Simulation summary

We ran ωB97X-D3(BJ) on gaseous Zr(OEt)3⁻ (singlet, anion of: triethoxozirconium) and found that its center–ligand internuclear distance R(Zr–O) is 1.958 Å, its O-Zr-O bond angle (min.) is 119 deg and its widest angle at zirconium between two Zr–O bonds is 121 deg. When gaseous Zr(OiPr)⁻ (triplet, anion of: isopropoxozirconium) is calculated with ωB97X-D3(BJ), the interatomic distance d(Zr-O) is 1.962 Å. When gaseous Zr(OEt)⁻ (triplet, anion of: ethoxozirconium) is calculated with ωB97X-D3(BJ), the interatomic distance d(Zr-O) is 1.961 Å. We ran ωB97X-D3(BJ) on gaseous Zr(OMe)3⁻ (singlet, anion of: trimethoxozirconium) and found that its center–ligand internuclear distance R(Zr–O) is 1.957 Å and its θ(O–Zr–O) is 120 deg. We ran B3LYP-D4/C-PCM on the first intermediate in the aqueous cleavage of the Zr-O bond of ZrF3-OZr(OH)3 (a cluster model of ZrO2) by HF2⁻ (3 further explicit waters, etchant at 1 mol/L, a path on which the metal first binds the new group; at this point: with the bond whole and a new group other than water on the metal) and found that its interatomic distance r(Zr-O) for the bond to the departing group is 2.022 Å. We ran B3LYP-D4/C-PCM on intermediate 2 of the aqueous Zr(OH)3-OZr(OH)3 + H3PO4 reaction (Zr-O bond breaking, cluster model of ZrO2) (3 further explicit waters, etchant at 1 mol/L, a path on which the metal first binds the new group; at this point: with the bond whole and a new group other than water on the metal) and found that its interatomic distance r(Zr-O) for the bond to the departing group is 1.962 Å. When the first intermediate in the aqueous cleavage of the Zr-O bond of Zr(OH)3-OSi(OH)3 (a cluster model of a silicate of Zr) by H2O2 (keeping its O-O bond) (3 further explicit waters, etchant at 1 mol/L, a path on which the metal first binds the new group; at this point: with the bond whole and a new group other than water on the metal) is calculated with B3LYP-D4/C-PCM, the interatomic distance r(Zr-O) for the bond to the departing group is 2.043 Å. When gaseous Zr(OiPr)2⁻ (doublet, anion of: diisopropoxozirconium) is calculated with ωB97X-D3(BJ), the center–ligand internuclear distance R(Zr–O) is 1.982 Å and the θ(O–Zr–O) is 177 deg.